MoSi2-type PdTi2, As incorporated on the Pd sublattice (AsPd), site fraction 1/9; DFT-HSE06 (remark: doubtful: it includes the strain energy of another functional's geometry); energy of substitution -0.3 eV
CeSn intermetallic [P63/mmc], (10-10) surface plane, 3.8 Å slab; DFT-PBEsol; E_surf 0.8 J/m^2
orthorhombic MgSiN2 [Pna21], V substituting for Si, 1 in 8; DFT (LDA) (remark: doubtful: it includes the strain energy of another functional's geometry); energy of substitution 2.2 eV
Re3S6Se4W2 [Cm]; r2SCAN+D3(BJ); average volume per atom 19 Å3/atom
AsBa2H2Mg2P [P31m]; PET-MAD-S 1.6 (machine-learned potential); formation energy from the elements -1.0 eV/atom
Ba2Ca7 intermetallic [P-31m]; WC; formation energy from the elements 0.0 eV/atom
rubidium lutetium fluoride Rb3LuF6 [C2/m], (010) surface plane, 9.9 Å slab; DFT-r2SCAN; VBM depth below vacuum 6.7 eV
Rb2KMnF6 [I4/m], neutral F vacancy (6-fold site), 30-atom cell; HISS (remark: doubtful); calculated widest DOS gap near the Fermi level E_F 1.582 eV